DFT results

Ba2Ga2SiO7 (P21) was studied in DFT-r2SCAN, where its frequency of the most intense IR-active phonon equals 982 cm-1, its absolute infrared intensity of the most intense band equals 724 km/mol, its total intensity of the IR-active modes equals 7076 km/mol and its highest infrared-active longitudinal optical mode frequency equals 1021 cm-1.
LaCuF6 (R-3) was studied in r2SCAN and HSE06, where its frequency of the most intense IR-active phonon equals 467 cm-1, its absolute infrared intensity of the most intense band equals 960 km/mol, its total intensity of the IR-active modes equals 2579 km/mol and its highest infrared-active longitudinal optical mode frequency equals 587 cm-1.
T-La2CuO4 (I4/mmm) was studied in PBEsol+U, where its frequency of the most intense IR-active phonon equals 215 cm-1, its absolute infrared intensity of the most intense band equals 2092 km/mol, its total intensity of the IR-active modes equals 5822 km/mol and its highest infrared-active longitudinal optical mode frequency equals 732 cm-1.
Within DFT-r2SCAN, MgCd2S3 (Imm2) is found to have a frequency of the most intense IR-active phonon of 240 cm-1, an absolute infrared intensity of the most intense band of 366 km/mol, a total intensity of the IR-active modes of 1857 km/mol and a highest infrared-active longitudinal optical mode frequency of 376 cm-1.